DFT results

Q: What does ωB97M-V//r²SCAN+rVV10 give for CO on Si(111) terminated by one CH3 group per surface Si atom (adsorbed as the whole molecule, 0.87 per square nanometre) (remark: not checked against measurements)?
A: The adsorption energy, defined as E(adsorbate/surface) − E(surface) − E(free adsorbate) is -0.10 eV.

Task: estimate the RPBE on r²SCAN+rVV10 geometries result for one Sn atom on free-standing monolayer h-BN with a four-atom hole (one B and its three neighbours) (remark: not checked against measurements; assumes that the spin changes freely).
Answer: permeation barrier across the sheet, referenced to the lowest-energy site 1.87 eV

Task: estimate the r²SCAN+rVV10 result for one Bi atom on free-standing monolayer 1T-PtS2 with two S vacancies, one in each face and as close as they can be (where it lands).
Answer: Bader charge of Bi 0.75 e, local magnetic moment on the Bi atom from Hirshfeld partitioning 0.20 Bohr magnetons, total magnetic moment 1 Bohr magnetons and closest Bi–Pt distance 2.69 Å

Task: estimate the LAK on r²SCAN geometries result for an In atom (neighbours O at 2.17, 2.18, 2.19, 2.21 and 2.36 Å; H at 1.98 Å; nearest metal In at 2.98 Å; 1.98 Å from the defect) at an O vacancy holding one H (charge 0; as H on metal; the missing O was bonded to 1 In and 2 Ga; nearest metals Ga at 1.8 Å, Ga at 1.9 Å, In at 2.2 Å, Ga at 3.5 Å and Ga at 3.8 Å) in amorphous In-Ga-Zn oxide (In:Ga:Zn = 2:3:1) (remark: not checked against measurements; a learned potential made the glass; the isotropic part lacks core polarization; this form is never the stable one in HSE06).
Answer: isotropic ¹¹⁵In HFCC 190 MHz, principal hyperfine parameter Aii of ¹¹⁵In (smallest in magnitude) 179 MHz, principal value of A(¹¹⁵In) with the second-largest magnitude 180 MHz and principal ¹¹⁵In hyperfine coupling constant of greatest magnitude 211 MHz

Q: What does r²SCAN+rVV10 give for acetic acid adsorbed on Si0.5Ge0.5(100)-(2×1), with one H on each dimer atom (adsorbed as the whole molecule, 0.82 per square nanometre) (remark: not checked against measurements; one random arrangement of the alloy; at best metastable, as a reacted form is lower in r2SCAN+rVV10)?
A: The adsorption energy, defined as E(adsorbate/surface) − E(surface) − E(free adsorbate) is -0.38 eV.

Q: What does ωB97M-V//ωB97X-D3(BJ) give for the gas-phase reaction RuCp2 + SiF(OSiH3)3 → RuCpF + Si(OSiH3)3(cyclo[CHCHCHCHCH]) (second reactant: a molecular model of a fluoride; surface modeled: silica) (remark: not checked against measurements)?
A: The ΔrH(298 K) is 372.8 kJ mol⁻¹, the reaction free energy ΔG at 100 °C and 1 bar is 355.2 kJ mol⁻¹, the reaction free energy ΔG at 200 °C and 1 bar is 350.7 kJ mol⁻¹, the reaction free energy ΔG at 300 °C and 1 bar is 346.2 kJ mol⁻¹ and the reaction free energy ΔG at 400 °C and 1 bar is 341.7 kJ mol⁻¹.

Task: estimate the optB88-vdW//rev-vdW-DF2 result for Ti(CH3CH(CH3)O)(CH3C(CH3)O) adsorbed on Al-terminated γ-TiAl(110) (remark: the same calculation in rev-vdW-DF2 missed its lab check).
Answer: energy of formation from Ti(s), CH4(g), H2O(g) and H2(g) 0.93 eV

Q: What does HSE06 ΔSCF on r²SCAN geometries give for a Ga atom (neighbours O at 1.78, 1.84 and 1.85 Å; H at 1.67 Å; nearest metal Ga at 2.76 Å; 1.67 Å from the defect) at an O vacancy holding one H (charge +1; as H on metal; the missing O was bonded to 3 Ga; nearest metals Ga at 1.7 Å, Ga at 2.0 Å, Ga at 2.7 Å, Zn at 3.2 Å and Zn at 3.2 Å) in amorphous Ga-Zn oxide (Ga:Zn = 1:1) (remark: not checked against measurements; a learned potential made the glass; without the cell's charged background, about 0.2 eV higher per unit of positive charge)?
A: The core-electron binding energy shift ΔCEBE of Ga 2p from the Ga mean in the defect-free film is 0.52 eV.

Task: estimate the DFT-r2SCAN result for polar orthorhombic HfO2 (No. 29) with 3.12% of the anions replaced by N and 1.56% of the O sites vacant to balance charge ((001) film, biaxial misfit strain +2%, Hf32O61N2 computational cell) (remark: not checked against measurements).
Answer: mean static dielectric constant at fixed strain 23.9, static dielectric constant normal to the film at fixed strain 24.5, ε∞ (mean) 4.76, clamped static relative permittivity along a (long axis) 20.7, b-axis static k value at fixed strain 26.6 and static dielectric constant parallel to the polarization axis c at constant strain 24.5

Q: What does r²SCAN+rVV10 give for a free-standing HfO2 slab (parent phase: monoclinic P21/c, orientation: (011), cation layers: 3) (clean surface) (remark: not checked against measurements)?
A: The average bond length in cation layer 1 from the surface with the higher vacuum level is 2.060 Å, the average bond length in cation layer 2 from the surface with the higher vacuum level is 2.089 Å and the average bond length in cation layer 3 from the surface with the higher vacuum level is 2.047 Å.

Task: estimate the HSE06 on r²SCAN+rVV10 geometries result for a free-standing Hf0.5Zr0.5O2 slab (parent phase: monoclinic P21/c, orientation: (100), cation layers: 6) (alternating Hf/Zr layers, NH substituted for O at 2 site(s) per 27 Å² cell on each side) (remark: not checked against measurements; sensitive to the arrangement of H; the k-mesh can miss a band edge).
Answer: mean IE of the two faces 6.38 eV, electron affinity E_vac − EC (avg. of both sides) 1.51 eV and calculated band-gap energy (counting any surface states) 4.87 eV

Task: estimate the transition-state theory on HSE06-D3(BJ)//r²SCAN+rVV10 result for the reaction Ru(tmm)(CO)3 → Ru(tmm)(CO)2* + CO (Ru(tmm)(CO)3 = tricarbonyl(trimethylenemethane)ruthenium) at a full inhibitor layer of hexafluoroacetylacetone (enol) (bound by Hhfac + NH2* → C5HO2F6* + NH3; 1.7 per nm²) on NH2/NH-terminated amorphous Si3N4 (4.3 NH2/nm², 4.3 NH/nm²) (A = 1.16 nm², P = 10 Pa) (remark: not checked against measurements; an unconfirmed saddle; its edge-sharing tetrahedra may be unusually reactive; one patch of a glass that a learned potential made; the slab has a lower form; with estimated vibrations).
Answer: log10(r_net / s⁻¹) per site at 150 °C, competing reactions neglected -26.0, log10(r_net / s⁻¹) per site at 250 °C, competing reactions neglected -21.1 and log10(r_net / s⁻¹) per site at 350 °C, competing reactions neglected -17.7

Q: What does HSE06 (partly with r²SCAN force constants) + T-matrix and Boltzmann transport give for interstitial Al in diamond-cubic germanium (Fd-3m, No. 227) (defects of charge +1 at 1 × 10²⁰ cm⁻³, no scattering by free electrons or holes) (remark: the same calculation in r2SCAN missed its lab check on dopants that give free carriers; from a small supercell, whose images affect the defect strongly)?
A: The average inverse relaxation time for phonon-defect scattering at 0.5 THz is 0.020 ns⁻¹, the average inverse relaxation time for phonon-defect scattering at 1 THz is 0.35 ns⁻¹, the average inverse relaxation time for phonon-defect scattering at 1.5 THz is 3.6 ns⁻¹, the average inverse relaxation time for phonon-defect scattering at 2 THz is 57 ns⁻¹, the average inverse relaxation time for phonon-defect scattering at 3 THz is 42 ns⁻¹ and the average inverse relaxation time for phonon-defect scattering at 4 THz is 120 ns⁻¹.

Task: estimate the r²SCAN+rVV10 result for a vacuum-separated ZrO2 (111) slab containing 3 cation planes and constructed from the non-centrosymmetric orthorhombic structure (space group Pca2_1) (c as polar axis, F⁻ bound to the positive polar surface and F on O sites of the negative one, areal density 1 per 46 Å² each) (remark: not checked against measurements).
Answer: avg. O bond length (O CN = 4, negative polar face) 2.19 Å and mean net atomic charge from Bader analysis for oxygen bonded to 4 cations on the face at the negative end of the polarisation -1.34 e

Task: estimate the r²SCAN-D4//PBE0-D3(BJ) result for the gas-phase reaction ZnMe(SH) → ZnMe + SH (remark: not checked against measurements).
Answer: bond dissociation enthalpy at 298 K 356.0 kJ mol⁻¹

Task: estimate the B2GP-PLYP-D3(BJ)//ωB97X-D3(BJ) result for gaseous Ir(dmae)2⁺ (singlet, cation of: bis(2-dimethylaminoethoxo)iridium).
Answer: Eel(S = 1) − Eel(S = 0) 0.60 eV